DFT results

TiN(111) with a full O overlayer on the next-layer N sites, a third of it H-terminated, carrying O-MoOCl3* from MoOCl4 + O-H* → O-MoOCl3* + HCl, H2 adsorbed, 0.93 nm² of surface per supercell
functional: RPBE//r2SCAN+rVV10
remark: not checked against measurements; the precursor's own reaction is doubtful
molecular adsorption energy (negative if bound): 0.04 eV

a-HfO2 with an OH site density of 6.7 sites/nm², diethylzinc adsorbed on a full inhibitor layer of aniline (bound by aniline + OH* → C6H6N* + H2O; 4.2 per nm²), 1.19 nm² of surface per supercell
functional: rev-vdW-DF2//r2SCAN+rVV10
remark: not checked against measurements; one patch of a glass that a learned potential made
molecular adsorption energy (negative if bound): -0.46 eV

bare W(110), tetrakis(dimethylamido)hafnium adsorbed on a full inhibitor layer of FC6H4NH2 (bound by FC6H4NH2 → C6H5NF* + ½ H2; 2.7 per nm²), 1.48 nm² cell
functional: optB88-vdW//r2SCAN+rVV10
remark: not checked against measurements
molecular adsorption energy (negative if bound): -1.19 eV

bare Mo(110), MoCl5 adsorbed on a full inhibitor layer of butyltrihydroxysilane (bound by Si(nBu)(OH)3 → SiC4H11O3* + ½ H2; 5.2 per nm²), less one molecule per cell,, 1.54 nm² cell
functional: rev-vdW-DF2//r2SCAN+rVV10
remark: not checked against measurements; includes a rearrangement of the surface; the adsorbed precursor is ionized, so this holds only at about one per cell; the reference layer relaxed to a lower form
molecular adsorption energy (negative if bound): -1.48 eV

wurtzite CoO(0001) with 5.7 bridging OH per nm² (a model of cobalt's native oxide), tricarbonyl(trimethylenemethane)ruthenium adsorbed on a full inhibitor layer of butylphosphonic acid (bound by BuPO3H2 → PC4H10O3* + H*; 2.8 per nm²), 1.40 nm² cell
functional: r2SCAN+rVV10
remark: not checked against measurements
molecular adsorption energy (negative if bound): -0.62 eV

bare (111) face of copper, Si(NCO)4 adsorbed on a full inhibitor layer of butanethiol (bound by BuSH → C4H9S* + ½ H2; 6.1 per nm²), 1.48 nm² of surface per supercell
functional: optB88-vdW//r2SCAN+rVV10
remark: not checked against measurements
molecular adsorption energy (negative if bound): -0.56 eV

hydroxylated monoclinic ZrO2(-111), with 4.5 bridging OH per nm², carrying the product of O-H* + Ru(EtCp)(dmpd) → O-Ru(EtCp)* + Hdmpd, H2 adsorbed, 1.33 nm² of surface per supercell
functional: HSE06-D3(BJ)//r2SCAN+rVV10
remark: not checked against measurements; includes a rearrangement of the surface
molecular adsorption energy (negative if bound): -0.12 eV

bare Ru(0001), bis(ethylcyclopentadienyl)ruthenium adsorbed on a full inhibitor layer of butyl(dimethylamino)dimethylsilane (bound by SiMe2(nBu)(NMe2) → SiC8H20N* + ½ H2; 1.9 per nm²), less one molecule per cell,, 1.57 nm² cell
functional: optB88-vdW//r2SCAN+rVV10
remark: not checked against measurements; the inhibitors move aside, over an unknown barrier
molecular adsorption energy (negative if bound): -1.01 eV

bare C54-TiSi2(001), H2 adsorbed on a full inhibitor layer of 3-hexyne (bound by hexyne → C6H9* + H*; 2.6 per nm²), 1.57 nm² cell
functional: RPBE//r2SCAN+rVV10
remark: r2SCAN+rVV10 missed its lab check on layers' densities and losses; the slab has a lower form
molecular adsorption energy (negative if bound): 0.19 eV

a-MoO3 surface (4.1 OH nm⁻²) representing the native oxide of molybdenum, tricarbonyl(trimethylenemethane)ruthenium adsorbed on a full inhibitor layer of butanethiol (bound by BuSH + OH* → C4H9S* + H2O; 4.1 per nm²), 1.46 nm² of surface per supercell
functional: r2SCAN+rVV10
remark: not checked against measurements; one patch of a glass that a learned potential made
molecular adsorption energy (negative if bound): -0.75 eV

methylated amorphous SiO2 with 2.8 Si-CH3/nm² and 1.4 OH/nm² (model of SiOCH), tris(tert-butoxy)(hydroxy)silane adsorbed on a full inhibitor layer of (dimethylamino)trimethylsilane (bound by SiMe3(NMe2) + H* → SiC3H9* + C2H7N; 0.7 per nm²), 1.45 nm² of surface per supercell
functional: HSE06-D3(BJ)//r2SCAN+rVV10
remark: not checked against measurements; one patch of a glass that a learned potential made; the slab may have a lower form
molecular adsorption energy (negative if bound): -1.00 eV

CoSi2(111) (bare, Si-Co-Si termination), MoO2Cl2 adsorbed on a full inhibitor layer of (dimethylamino)trimethylsilane (bound by SiMe3(NMe2) → SiC5H14N* + H*; 2.7 per nm²), 1.10 nm² of surface per supercell
functional: optB88-vdW//r2SCAN+rVV10
remark: not checked against measurements; it binds more strongly between the inhibitors
molecular adsorption energy (negative if bound): -0.66 eV

bare TiC(100) surface, tricarbonyl(trimethylenemethane)ruthenium adsorbed on a full inhibitor layer of butanethiol (bound by BuSH → C4H9S* + H*; 2.5 per nm²), less one molecule per cell,, 1.21 nm² of surface per supercell
functional: r2SCAN+rVV10
remark: not checked against measurements
molecular adsorption energy (negative if bound): -1.62 eV

a-Al2O3 with an OH site density of 7.2 sites/nm², MoO2Cl2 adsorbed on a full inhibitor layer of (dimethylamino)dimethyl(octyl)silane (bound by SiMe2(nOct)(NMe2) + H* → SiC10H23* + C2H7N; 2.7 per nm²), less one molecule per cell,, 1.11 nm² of surface per supercell
functional: HSE06-D3(BJ)//r2SCAN+rVV10
remark: not checked against measurements; it binds more strongly between the inhibitors; one patch of a glass that a learned potential made; the slab has a lower form
molecular adsorption energy (negative if bound): -0.64 eV

wurtzite ZnO(0001) surface hydroxylated with 5.6 OH/nm² at bridging sites, bis(ethylcyclopentadienyl)ruthenium adsorbed, 1.08 nm² of surface per supercell
functional: HSE06-D3(BJ)//r2SCAN+rVV10
remark: not checked against measurements; the polar slab has an unscreened field
molecular adsorption energy (negative if bound): -1.17 eV